Computed values

When tetragonal ZrO2:Si (P42/nmc, Si at 6.25% of cations) (epitaxially strained to the (111) plane of the polar phase at -1% biaxial strain, in its own lowest-energy orientation, single Zr30Si2O64 SQS) is calculated with r²SCAN+rVV10 (remark: the tetragonal cell is distorted, and is tetragonal only on average), the mean Born charge of silicon is 3.89 e, the mean Born charge of zirconium is 5.39 e and the mean Born charge of oxygen is -2.65 e.

When the reactant complex of the gas-phase ligand exchange Pt(MeCp)(CH3)3 + Al(CH3)2Cl → Pt(MeCp)(CH3)2Cl + Al(CH3)3 (2S+1 = 1) is calculated with ωB97M-V//ωB97X-D3(BJ) (remark: not checked against measurements), the enthalpy change from the free reactants at 298 K is -25.6 kJ/mol.

When SiBr(CH3)3 on Mo(110) is calculated with r²SCAN+rVV10//rev-vdW-DF2 (remark: the same calculation in rev-vdW-DF2 missed its lab check), the adsorption energy E_ads (negative = bound) is -0.94 eV and the reaction energy of formation from gaseous CH4, SiH4, HBr and H2 is -1.26 eV.

When As on N's site in wurtzite GaN in P63mc (neutral, 1e20 defects/cm³, averaged over directions) is calculated with PBEsol (partly with r²SCAN force constants) + T-matrix and Boltzmann transport (remark: the same calculation in r2SCAN missed its lab check), the relative lowering of the 300 K lattice thermal conductivity is 48 % and the excess thermal resistivity at room temperature is 4.1 m K/kW.